Simulation summary

According to r²SCAN, Cu₃Pt₂Co₃ (space group P4mm) (-1% biaxial strain in the (001) plane) has a density of states within about 0.2 eV of the Fermi level of 0.654 states/eV per atom, a spin polarisation near the Fermi level of -60.41 % and a largest spin moment on one atom of 2.042 μB.

According to PW91, MoWGe₂Si₂ (space group P4mm) (+1% uniaxial strain along [110]) has a density of states within about 0.2 eV of the Fermi level of 0.154 states/eV per atom.

At the GGA-PBEsol level, PtCo₃Fe₄ (space group Cmmm) (+2% uniaxial strain along [010]) shows a density of states within about 0.2 eV of the Fermi level of 0.916 states/eV per atom, a spin polarisation near the Fermi level of -63.65 %, a largest spin moment on one atom of 2.740 μB, an energy relative to the unstrained cell of 1.974 meV/atom and a uniaxial stress, positive in tension of 2.309 GPa.

At the LDA level, Al₃Cu₂Ir (space group Cmmm) shows a density of states within about 0.2 eV of the Fermi level of 0.239 states/eV per atom.

According to rSCAN, Re₃B (space group Cmcm) has a density of states within about 0.2 eV of the Fermi level of 0.541 states/eV per atom.

According to GGA-PBEsol, LiTlZn2H6 (space group P4/mmm) (at 5 GPa) has a density of states within about 0.2 eV of the Fermi level of 0.076 states/eV per atom.

According to LDA, C15 Al₂Ca (space group Fd3̄m) (+1% biaxial strain in the (001) plane) has a density of states within about 0.2 eV of the Fermi level of 0.467 states/eV per atom, an energy relative to the unstrained cell of 1.856 meV/atom and a mean in-plane stress, positive in tension of 1.414 GPa.

At the GGA-PBE level, MnMoB₂ (space group I4₁md) shows a density of states within about 0.2 eV of the Fermi level of 0.469 states/eV per atom, a spin polarisation near the Fermi level of -0.92 % and a largest spin moment on one atom of 1.899 μB.

At the LDA level, tetragonal molybdenum(IV) oxide (-3% uniaxial strain along [110], other dimensions held) shows a density of states within about 0.2 eV of the Fermi level of 0.772 states/eV per atom, a spin polarisation near the Fermi level of 24.93 % and a largest spin moment on one atom of 1.314 μB.

At the r²SCAN level, RuTiLa₂O₆ (space group P4/mmm) shows a density of states within about 0.2 eV of the Fermi level of 0.219 states/eV per atom.

At the r²SCAN level, CoFe₃B₄ (space group Pm) (-2% uniaxial strain along [001]) shows a density of states within about 0.2 eV of the Fermi level of 0.592 states/eV per atom, a spin polarisation near the Fermi level of -26.81 %, a largest spin moment on one atom of 2.039 μB, an energy relative to the unstrained cell of 3.098 meV/atom and a uniaxial stress, positive in tension of -6.066 GPa.

At the optB88-vdW level, ordered Si₀.₆Ge₀.₄ (space group R3̄m) shows a density of states within about 0.2 eV of the Fermi level of 0.435 states/eV per atom.

According to PW91, MnAuC₂O₆ (space group R3̄) (at 5 GPa) has a density of states within about 0.2 eV of the Fermi level of 0.345 states/eV per atom, a spin polarisation near the Fermi level of 99.91 % and a largest spin moment on one atom of 3.953 μB.

According to r²SCAN, Sc2Ru3Ni3C2 (space group P-4m2) (-2% biaxial strain in the (001) plane) has a density of states within about 0.2 eV of the Fermi level of 0.596 states/eV per atom, an energy relative to the unstrained cell of 12.62 meV/atom and a mean in-plane stress, positive in tension of -8.357 GPa.

At the PBE+D3(BJ) level, In2GaNAs2 (space group P3m1) shows a density of states within about 0.2 eV of the Fermi level of 0.165 states/eV per atom.

According to GGA-PBE, Sn₂Ag₃Au₃ (space group Amm2) (-1.2% biaxial strain in the (001) plane) (remark: doubtful) has a density of states within about 0.2 eV of the Fermi level of 0.306 states/eV per atom and an energy relative to the unstrained cell of 1.902 meV/atom.

At the GGA-PBEsol level, In₂LuGe (space group P4/mmm) shows a density of states within about 0.2 eV of the Fermi level of 0.378 states/eV per atom, a mean Fermi velocity of 7.586 10⁵ m/s, a shear modulus (Hill average) of 30.39 GPa, a Young's modulus (Hill average) of 79.99 GPa, an elastic constant C11 of 110.3 GPa and an elastic constant C12 of 54.80 GPa.

At the r²SCAN level, PtCoGeSi (space group Pm) shows a density of states within about 0.2 eV of the Fermi level of 0.176 states/eV per atom.

According to TPSS, AlW2Mo3 (space group Pm) (-1% biaxial strain in the (100) plane) has a density of states within about 0.2 eV of the Fermi level of 0.528 states/eV per atom.

Experiment gives W (Im-3m) a shear modulus of 158 GPa, a Young's modulus of 400 GPa (wire), a C11 of 522.39 GPa (cubic, single crystal, 297 K) and a C12 of 205 GPa (bcc). At the GGA-PBEsol level, wolfram (space group Im3̄m) shows a density of states within about 0.2 eV of the Fermi level of 0.462 states/eV per atom, a mean Fermi velocity of 8.222 10⁵ m/s, a shear modulus (Hill average) of 157.8 GPa, a Young's modulus (Hill average) of 407.7 GPa, an elastic constant C11 of 548.9 GPa and an elastic constant C12 of 213.9 GPa.

According to GGA-PBEsol, AlNiRhRu (space group F4̄3m) (remark: doubtful) has a density of states within about 0.2 eV of the Fermi level of 1.347 states/eV per atom.

According to LDA, rock-salt yttrium monoantimonide (space group Fm3̄m) has a density of states within about 0.2 eV of the Fermi level of 0.144 states/eV per atom.

According to GGA-PBEsol, AuLa₂Ge₃Si₃ (space group Amm2) (at 4 GPa) has a density of states within about 0.2 eV of the Fermi level of 0.247 states/eV per atom.

At the r2SCAN+SOC level, CdPtSb₃ (space group I4mm) shows a density of states within about 0.2 eV of the Fermi level of 0.481 states/eV per atom.

According to GGA-PBE, BaNi2As2 (space group C2/m) has a density of states within about 0.2 eV of the Fermi level of 0.743 states/eV per atom.

At the LDA (VWN) level, IrRuO₄ (space group Cmmm) (-2.25% biaxial strain in the (100) plane) shows a density of states within about 0.2 eV of the Fermi level of 0.466 states/eV per atom.

At the revPBE+D3(BJ) level, Pb₄C₃Ge (space group Amm2) shows a density of states within about 0.2 eV of the Fermi level of 0.163 states/eV per atom.

According to GGA-PBEsol, GaIn₂As₂Sb (space group P3m1) has a density of states within about 0.2 eV of the Fermi level of 0.062 states/eV per atom.

At the GGA-PBE level, a 2D form of MoTaSe₄ shows a density of states within about 0.2 eV of the Fermi level of 0.577 states/eV per atom.

According to LDA, a 2D form of Bi₂ZrHfBr₂ has a density of states within about 0.2 eV of the Fermi level of 0.512 states/eV per atom.

Experimentally, Ni (Fm-3m) has an ordered moment of 0.6 μB (fcc, for Ni, 0 K, neutron diffraction). At the PW91 level, face-centered cubic nickel shows a density of states within about 0.2 eV of the Fermi level of 1.608 states/eV per atom, a mean Fermi velocity of 2.917 10⁵ m/s, a spin polarisation near the Fermi level of -79.05 % and a largest spin moment on one atom of 0.651 μB.

According to PBE+D3(BJ), WVS3Se (space group P3m1) has a density of states within about 0.2 eV of the Fermi level of 0.251 states/eV per atom, a spin polarisation near the Fermi level of -29.08 % and a largest spin moment on one atom of 0.648 μB.